Computed values

Crystal  Case  Theory  Remark  Result
thermal atomic layer deposition of Rh on Rh(111) from RhCl₃ and N₂H₄, with RhCl₃ dosed first  doses: 10 Pa for 2 s then 100 Pa for 10 s, with 5 s purges  a mean-field microkinetic model on rev-vdW-DF2 (worse than guessing on published processes)  this model missed its lab check; by-products leave only because the model's crowding weakens their binding; self-limited growth; growth may be false, as a reactant would probably just condense  net Rh growth per cycle (200 °C) 3.2 atoms/nm²
α-cristobalite SiO₂(101) with 4.9 single Si-OH groups per nm²  reaction Mo(CO)6 → Mo(CO)5* + CO (neutral ligand's displacement), periodic surface cell, 1.63 nm²  ωB97M-V//r²SCAN+rVV10  not checked against measurements  adsorption energy before reaction (negative if bound) -0.57 eV; reaction energy (from the separated reactants to the separated products) 0.31 eV; reaction energy (from the separated reactants to the adsorbed products, before desorption) 0.11 eV; desorption energy of the gaseous product 0.20 eV
gas-phase reaction Hf(CH3O)3Cp + C6H5OH → Hf(OC6H5)(CH3O)3 + CpH  second reactant: a molecular model of a phenolic hydroxyl; surface modeled: an oxidised carbon mask, or a resist  r²SCAN-D4//ωB97X-D3(BJ)  not checked against measurements  reaction enthalpy at 298 K 1.0 kJ/mol
Ruddlesden-Popper phase Sr₄Zr₃O₁₀  stress-free, space group P21/c, the ideal Ruddlesden-Popper cell's axes a ≤ b, single domain at 0 K and fixed strain  GGA-PBEsol  not checked against measurements; the Ruddlesden-Popper cell can't hold tilts that may lower it  permittivity between fields of ±1 MV/cm (along b) 34.2; polarization induced by 1 MV/cm (along b) 2.94 μC/cm²; energy density stored at 1 MV/cm (along b) 1.47 J/cm³